Simulation summary

Crystal; System; Functional; Remark; Greatest force pulling the Br back [eV/Å]; Rise of the Br at the greatest force [Å]; Angle of its flight from the normal (as the Br comes clear) [degrees]; Kinetic energy of its lateral motion (as the Br comes clear) [eV]; Kinetic energy of the slab (as the Br comes clear) [eV]; Largest displacement in the slab (as the Br comes clear) [Å]
rearranged form of bare monoclinic HfO2(001), then modified (O replaced by 2 Br: 2.8 per nm²); recoil ejection of Br from the surface, kick along the outward normal to the Br atom, which has 1 Br-Hf bond to the surface and is outermost, 1.06 nm² cell at 0 K, one trajectory after a recoil of 5.589 eV; r2SCAN molecular dynamics; the fragment may still share charge with the slab where its flight was stopped; 2.33; 0.55; 6; 0.01; 0.13; 0.24